Task: estimate the r²SCAN+rVV10 result for K2LiVAs2 (Ibam).
Answer: formation energy -0.68 eV/atom

Task: estimate the r2SCAN result for Y3CoRu2 (P4/mmm).
Answer: formation energy -0.24 eV/atom